Calculations on Zr2FeZn (Fm-3m) with r2SCAN yield a density of 7.13 g/cm3, an E_hull (compound itself excluded from the hull) of 90 meV per atom, an atomization energy per atom of 4.53 eV per atom and a density of states at the Fermi level of 0.53 per eV per atom.
When MnAl (L1_0, P4/mmm) is measured, the saturation magnetisation is 0.704 T. When MnAl (τ, P4/mmm) is measured, the ordered moment is 1.94 μB (for Mn). With r2SCAN, we obtain for τ-MnAl (P4/mmm) a max. atomic moment of 3.19 μB, a saturation magnetization of 0.00 T, an abs(P(E_F)) of 0.00 % and an energy by which FM order is favored over the best competing order of -52 meV per magnetic atom.